{"formula": "Sr3CaSiI4", "sg": "C2/m", "xc": "r²SCAN+rVV10", "total magnetic moment per atom [μB per atom]": 0.0}
{"formula": "PtSeS", "sg": "P3m1, no. 156", "xc": "r2SCAN", "volume per atom [A^3/atom]": 22}
{"formula": "Cs3TaS4", "sg": "Cmc21", "xc": "r²SCAN+rVV10", "computed VBM–CBM gap [eV]": 3.1}
{"formula": "TlCrOF2", "sg": "P4/mmm", "xc": "r2SCAN", "volume per atom [A^3/atom]": 13}
{"formula": "Ir9Y2La", "sg": "R-3m, no. 166", "xc": "r2SCAN", "formation energy [eV per atom]": -0.6}
{"formula": "MnBr3", "sg": "P-1, no. 2", "xc": "r²SCAN+rVV10", "crystallographic density Dx [g cm⁻³]": 4.48, "ΔE vs. competing phases [meV per atom]": -29, "cohesive energy (E_coh) [eV per atom]": 2.92}
{"formula": "FeVO5P", "sg": "C2/c, no. 15", "xc": "r²SCAN+U", "volume per atom [A^3/atom]": 11}
{"formula": "Cu4EuAs2", "sg": "R-3m, no. 166", "xc": "r²SCAN+rVV10", "formation energy [eV per atom]": -0.5}
{"formula": "Zn2V4O", "sg": "P4/mmm, no. 123", "xc": "r2SCAN", "crystallographic density Dx [g cm⁻³]": 6.29, "ΔE vs. competing phases [meV per atom]": 97, "cohesive energy (E_coh) [eV per atom]": 4.11, "DOS(EF) [per eV per atom]": 0.37}
{"formula": "VNbCl6", "sg": "Fdd2, no. 43", "xc": "PBE", "max. atomic moment [μ_B]": 2.09, "magnetisation μ0M [T]": 0.23, "absolute value of the spin polarization at EF [%]": 100, "E(lowest non-FM order) − E(FM) [meV per magnetic atom]": 1}
{"formula": "VCaCs2F6", "sg": "Fm-3m, no. 225", "xc": "r²SCAN+U", "volume per atom [A^3/atom]": 17}
{"formula": "AlNbZr", "sg": "P4/nmm, no. 129", "xc": "r2SCAN", "crystallographic density Dx [g cm⁻³]": 6.01, "ΔE vs. competing phases [meV per atom]": 56, "cohesive energy (E_coh) [eV per atom]": 5.57, "DOS(EF) [per eV per atom]": 0.89}